Simulation summary

At the r2SCAN ΔSCF on r2SCAN+rVV10 geometries level, a C atom (bonded to 3 H and C; one of 4 alike) of intact adsorbed Hf(OEt)4 on OH-terminated amorphous Al2O3 (7.2 OH nm⁻²) (at a coverage of 0.45/nm²) (remark: its lab check passed, but had no case like this; one small patch, and a learned potential made the glass; the surface is metastable, as it has a lower form; a bond of the surface opens) shows a C 1s binding energy (referenced to the vacuum level of the adsorbate-free surface, calibrated to one measured line) of 289.71 eV.

At the PBEsol level, the band of the bend of NH bonded to two Si (2 modes per cell) at the reacting site before the step N-H* + Hf(NMe2)4 → N-Hf(NMe2)3* + HNMe2 on (10-10)-oriented β-Si3N4 with 4.5 NH2 and 4.5 NH surface species per nm² (cell area 1.3 nm²) (remark: not checked against measurements; rough, from few k-points) shows an IR intensity per cell summed over both in-plane directions of 460 km/mol.

At the PBEsol on rescaled r2SCAN geometries level, a free-standing (100) nanofilm (thickness 1.28 nm) of NiSi (Pnma) (atomic layers: 20, termination: Si on Ni (both surfaces), as-cut outer layer spacing: 0.87 Å, adsorbate: F (ordered, top surface), coverage: 5.4 atoms/nm², temperature: 300 K, current direction: [010]) (remark: not checked against measurements) shows a width-normalized ballistic conductance at ΔE_F = -0.2 eV of 9.41 G₀/nm, a width-normalized ballistic conductance at ΔE_F = -0.1 eV of 9.37 G₀/nm, a width-normalized ballistic conductance at ΔE_F = +0.1 eV of 8.31 G₀/nm and a width-normalized ballistic conductance at ΔE_F = +0.2 eV of 8.63 G₀/nm.

At the HSE06-D3//r2SCAN+rVV10 level, SiMe4 adsorbed on aminated monoclinic HfO2(001), with 3.8 bridging NH2 and 3.8 bridging OH per nm² (0.95 intact molecules per nm²) (remark: not checked against measurements; the surface is metastable, as it has a lower form) shows an adsorption energy (negative if bound) of -0.62 eV.

According to RPBE, the O_N–H_i center in hexagonal BN (at the measured lattice, charge 0, Cs symmetry, local vibrational mode: the only one, mainly a stretch of B-H) has a harmonic frequency of 2622 cm-1.

At the r2SCAN level, an O atom (neighbours Ga at 1.85 Å (which has 4 O), In at 2.09 Å (4 O), Zn at 2.10 Å (4 O), In at 2.28 Å (6 O); 3.11 Å from the defect) at an O vacancy holding one H (charge 0; as H on metal; the missing O was bonded to 3 In; nearest metals In at 1.8 Å, In at 2.0 Å, In at 2.2 Å, Zn at 3.1 Å and Zn at 3.3 Å) in amorphous InGaZnO4 of low density (4.75 g/cm³) (remark: a learned potential made the glass; it may ionize in a larger cell; this form is never the stable one in HSE06) shows a spin-up minus spin-down s-electron count in the atomic PAW sphere of 0.006 electrons and a p component of the local spin magnetization in the PAW sphere of 0.047 electrons.

At the binary-encounter-Bethe (BEB) theory on Hartree-Fock orbitals with an ωB97M-V threshold level, gaseous NiI(NH2) (name: amidoiodonickel) (remark: not checked against measurements) shows a total electron-impact ionization cross section Q_ion(10 eV) of 0.268 Å² and a total electron-impact ionization cross section Q_ion(12 eV) of 1.35 Å².

At the r2SCAN on HSE06 geometries level, Fe_Ti in rutile TiO2 (P42/mnm) (charge -1, spin 5/2, about D2h symmetry, nucleus: O with 2 Ti at 1.90 to 1.91 Å and 1 Fe at 2.02 Å, 2.02 Å from the atom with the most spin, mean of 2 alike) (remark: in a test radical the isotropic part was over 25% off the all-electron value) shows an isotropic ¹⁷O hyperfine constant A_iso of -12.8 MHz and an electron–nuclear dipolar coupling constant T for ¹⁷O (A∥ = A_iso + 2T) of -1.60 MHz.

At the PBEsol level, the Σ9 (221)[1-10] symmetric tilt grain boundary in fluorite CoSi2 with Mn at the Co site (solute concentration per unit boundary area: 2.36 nm⁻²) (remark: a lower, rearranged form isn't counted; the functionals differ on the solute's moment) shows a magnetic moment of the Mn impurity of 1.07 μB.

According to PBEsol, the B_Ge–Li_i center in Ge-I (at the experimental lattice parameters, charge state 0, C_3v symmetry) (remark: may depend on the cell's size and k-points) has a bond length r(Li–B) in the defect centre of 2.300 angstrom and a mean separation of the defect's boron atom from 4 neighbouring germanium atoms of 2.177 angstrom.

According to PBEsol on HSE06 geometries, Co on Hf's site in HfZrO4 (Pc) (polar orthorhombic phase, Hf and Zr in alternate (001) planes, charge -2, spin 3/2, about C1 symmetry, nucleus: O with 1 Hf at 2.09 Å, 2 Zr at 2.11 to 2.19 Å and 1 Co at 2.26 Å, 2.26 Å from the atom with the most spin) has an isotropic ¹⁷O hyperfine constant A_iso of -10.2 MHz, an electron–nuclear dipolar coupling constant T for ¹⁷O (A∥ = A_iso + 2T) of -3.04 MHz and a ∫(ρ↑ − ρ↓) dV over the atom's Voronoi cell of 0.045 electrons.

At the ωB97M-V//ωB97X-D3(BJ) level, the gas-phase silylation reaction VCl4 + SiHCl3 → V(SiCl3)Cl3 + HCl (remark: spin-contaminated) shows a quantum tunnelling correction factor at 100 °C from the Eckart model for the highest transition state of 1.3, a quantum tunnelling correction factor at 200 °C from the Eckart model for the highest transition state of 1.2, a quantum tunnelling correction factor at 300 °C from the Eckart model for the highest transition state of 1.1 and a quantum tunnelling correction factor at 400 °C from the Eckart model for the highest transition state of 1.1.

At the r2SCAN level, an O atom (bonded to 2 Ga and 1 Zn; 1.67 Å from the defect) at interstitial H (charge -1; as a hydroxyl; nearest metals Ga at 2.4 Å, Ga at 2.6 Å, Zn at 2.6 Å, Ga at 2.7 Å and Zn at 2.9 Å) in a-Ga-Zn-O (cation ratio Ga:Zn = 5:1) (remark: not checked against measurements; a learned potential made the glass; metals trap two of the electrons; includes a lasting rearrangement of the glass; without the cell's charged background, about 0.2 eV higher per unit of positive charge; with the core hole its sign may differ) shows an O 1s binding energy shift without final-state effects, relative to the O average in the defect-free film of 0.01 eV and an O 1s binding energy shift without final-state effects, relative to the same atom in the absence of the defect of 0.44 eV.

According to r2SCAN, the Mg_Ga–Be_i center in wurtzite GaN (P63mc) (charge +1, Cs symmetry, local vibrational mode: the 5th highest of 8, in a phonon gap) (remark: its lab check passed, but had no case like this) has a harmonic frequency of 476 cm-1 and a ν̃_harm (¹⁴N → ¹⁵N at an N 1.71 Å from the defect Be) of 469 cm-1.

According to r2SCAN+rVV10, a Mo atom (bonded to 6 F, and to O of the surface) of intact adsorbed MoF6 on wurtzite ZnO(10-10) face after fluorination to 11.9 F atoms per nm² (at a coverage of 0.75/nm²) (remark: the surface is metastable, as it has a lower form; partly dissociated, with a bond stretched by over 18%; at best metastable, as a reacted form is lower; a bond of the surface opens) has a distance from Mo to its nearest bonded F neighbour of 1.84 angstrom, a distance from Mo to its farthest bonded F neighbor of 2.26 angstrom, a d(Mo–O_surf) of 1.70 angstrom and a height z (z = 0 at the top heavy atom of the adsorbate-free surface) of 0.3 angstrom.

At the r2SCAN+rVV10//rev-vdW-DF2 level, cyclo[CCH2CHCHCCHCHCH]* → cyclo[CCHCHCHCCHCHCH]* + H* on Rh(100) (remark: not checked against measurements) shows an energy of reaction with all species adsorbed separately of -0.20 eV.

At the BEEF-vdW on rev-vdW-DF2 geometries level, an ordered monolayer of the thiol C8H18S (R-SH → RS* + ½ H2, R = octyl) on clean β-Mo2N(001) slab (packing density 3.69 molecules/nm², 2 per supercell) (remark: not checked against measurements; r2SCAN+rVV10's magnetism here may be an artefact; the uncoated surface has a lower, rebuilt form) shows a monolayer formation energy per molecule from the uncoated substrate and the vapor (negative values favorable) of -2.31 eV.

According to harmonic transition-state theory on r2SCAN+rVV10//rev-vdW-DF2, the reaction Ta(CH3NCH2)(N(CH3)2)4* → Ta(N(CH3)2)4* + CH3NCH2* on N-terminated ε-TaN(10-11) (remark: the same calculation in rev-vdW-DF2 missed its lab check on barriers) has a 200 °C forward rate constant, log10(k/s⁻¹) of 10.4, a 300 °C forward rate constant, log10(k/s⁻¹) of 10.9, a 400 °C forward rate constant, log10(k/s⁻¹) of 11.2 and a log10 of the reverse rate constant in s⁻¹ at 300 °C, per site at unit coverages of -9.0.

According to r2SCAN+rVV10, one N2 molecule in vitreous TiSi2O6 (most stable site in a single supercell, center 2.55 Å from the nearest unperturbed host atom, shortest guest–host distance d(N–Ti) = 2.40 Å, static) (remark: a learned potential made the glass) has a maximum guest harmonic frequency in the frozen-host approximation of 2500 cm-1, a 2nd highest guest harmonic frequency in the frozen-host approximation of 270 cm-1, a guest harm. vib. freq. (3rd highest, glass fixed) of 220 cm-1, a harmonic wavenumber ν̃ of the 4th highest guest mode in a rigid glass matrix of 190 cm-1, a harmonic wavenumber ν̃ of the 5th highest guest mode in a rigid glass matrix of 160 cm-1 and a harmonic wavenumber ν̃ of the 6th highest guest mode in a rigid glass matrix of 90 cm-1.

According to LC-ωPBE-D3(BJ)/SMD//B3LYP-D4, the aqueous oxidation of the Ge-Sn bond of GeF3-SnH3 (a cluster model of GeSn) by HO2⁻ (3 further explicit waters, etchant at 1 mol/L, multistep oxidation) (remark: this method missed its lab check) has a Gibbs energy of the fourth intermediate relative to the separated reactants (with the bond broken and nothing in its place, 25 °C) of -25.1 kJ/mol, a Gibbs energy of the fifth transition state relative to the separated reactants (Ge-O forms, O-O breaks and H transfer, 25 °C) of 70.6 kJ/mol and a Gibbs free energy of the product complex relative to the separated reactants at 25 °C of -420.9 kJ mol⁻¹.

At the r2SCAN+rVV10 on r2SCAN geometries level, decohesion at a (111) layer of ruthenium atoms substituting for iridium in Ir (Fm-3m) (3.91 Ru atoms/nm² (1 per 4 primitive surface cells), charge-neutral supercell, cleaved between atomic layers 2.22 Å apart) (remark: not checked against measurements; may be of another magnetic state) shows a Griffith work of fracture after relaxation (both fracture surfaces together) of 6.04 J/m2.

At the HSE06 level, vanadium incorporated on the Zr sublattice in monoclinic ZrO2 (P21/c) (charge +2, spin 1/2, about C1 symmetry, nucleus: V with 6 O at 1.71 to 2.35 Å, part of the defect, 2.86 Å from the atom with the most spin) (remark: transition-metal guests' couplings missed their lab check; a lower, rearranged state exists) shows an A(⁵¹V) principal value (smallest in magnitude) of -2.07 MHz, a second-strongest principal component of the vanadium-51 hyperfine coupling of -4.18 MHz, a strongest principal component of the vanadium-51 hyperfine coupling of -5.62 MHz and an isotropic hyperfine coupling of vanadium-51 due to core polarisation of 5.23 MHz.

According to binary-encounter-Bethe (BEB) theory on G0W0 levels//ωB97X-D3(BJ), gaseous Sn(CH2Ph)Cl3 (name: (benzyl)trichlorotin) (remark: this method missed its lab check) has a σ_max (total electron-impact ionization) of 30.1 Å².

At the r2SCAN on r2SCAN+rVV10 geometries level, a vacuum-separated Hf0.5Zr0.5O2 (001) slab containing 6 cation planes and constructed from the antipolar orthorhombic structure (space group Pbca) (indexed on a 10.0 × 5.2 × 5.1 Å cell, Hf and Zr in alternate planes, bare, doped with 1 Ge for Hf per 53 Å² cell, dopants in the second cation layer) (remark: not checked against measurements) shows a solution energy E_sol of Ge from rutile-type GeO2, with release of monoclinic HfO2 of 0.302 eV per Ge and a vacuum-level offset of the doped film minus that of the undoped film (dopant-side face relative to the opposite face) of 0.99 eV.

According to ωB97M-V//ωB97X-D3(BJ), gaseous LaCp2(SiH3) (name: bis(cyclopentadienyl)(silyl)lanthanum) has a cation relaxation energy (E_rearranged − E_neutral geometry) of -0.64 eV and an anion relaxation energy (E_relaxed − E_neutral geometry) of -0.12 eV.

At the LDA level, wurtzite AlN with Y on 8.33% of the cation sites ((0001) film at 0% biaxial strain, one quasi-random Al44Y4N48 cell, lowest unconstrained path found for polarization reversal in 48 formula units) (remark: not checked against measurements) shows a barrier height for polarization switching of 76.8 meV per formula unit.

According to PBEsol, Sc diffusion along the coincidence interface of Rh(111) with Al-terminated α-Al2O3(0001) (3:1 coincidence cell, rotation angle 30°, Al2O3 strained by -2.2% and -2.2%) (remark: the same calculation in r2SCAN missed its lab check; an idealized interface; the cell's two interfaces act on each other across the thin layer) has a segregation energy, E_seg, with respect to the most stable bulk site in Rh (negative for attraction) of -1.34 eV.

According to CCSD(T)//ωB97X-D3(BJ), the gas-phase ion-pair formation e⁻ + InCl2(NMe3) → InCl(NMe3)⁺ + Cl⁻ + e⁻ (remark: not checked against measurements) has a thermodynamic threshold energy at 0 K of 6.66 eV.

At the PBEsol on HSE06 geometries level, the Te_As–V_Ga center in zinc-blende GaAs (charge -1, spin 1/2, about Cs symmetry, nucleus: Ga with 4 As at 2.45 to 2.47 Å, 2.45 Å from the atom with the most spin) (remark: sensitive to the k-mesh; the isotropic part lacks core polarization) shows a ⁶⁹Ga isotropic hyperfine coupling of -18.6 MHz and an axial hyperfine coupling constant b of ⁶⁹Ga (with A∥ = a + 2b) of 2.00 MHz.

According to HSE06, an N vacancy near the interface of Si3N4 on the polar faces of GaN (0.8 Å into the GaN from interface 2, the N face, (000-1), of GaN against Si3N4, at a site bonded to 3 Ga + 1 Si) (remark: one site in one model) has an integrated spin density in charge state +1 of 0.00 μB and a shortest interatomic distance across the vacant site, Si-Ga, for charge state q = +1 of 2.65 angstrom.

According to harmonic transition-state theory on RPBE//rev-vdW-DF2, the reaction CH3C* → CH3* + C* on Al/Ru-terminated RuAl(110) has a 200 °C forward rate constant, log10(k/s⁻¹) of -5.4, a 300 °C forward rate constant, log10(k/s⁻¹) of -2.2, a 400 °C forward rate constant, log10(k/s⁻¹) of 0.0 and a log10 of the reverse rate constant in s⁻¹ at 300 °C, per site at unit coverages of 3.9.

According to r2SCAN, an O atom (bonded to 2 In and 2 Zn; 3.32 Å from the defect) at an O vacancy (charge +2; the missing O was bonded to 1 In and 2 Zn; nearest metals In at 2.1 Å, Zn at 2.3 Å, Zn at 2.4 Å, Zn at 3.1 Å and Zn at 3.1 Å) in amorphous In-Zn oxide (In:Zn = 1:5) (remark: not checked against measurements; a learned potential made the glass; without the cell's charged background, about 0.2 eV higher per unit of positive charge; with the core hole its sign may differ) has an O 1s binding energy shift without final-state effects, relative to the O average in the defect-free film of -0.32 eV and an O 1s binding energy shift without final-state effects, relative to the same atom in the absence of the defect of -0.12 eV.